Computed values

| Formula | Space group | Case | Functional | Substitution energy E_sub [eV] |
|---|---|---|---|---|
| Ga2Al2PAs3 | Amm2 | Cd substituting for Al (next to 2 As and 2 P), 1 in 8 | SevenNet-l3i5 (machine-learned potential) | 0.96 |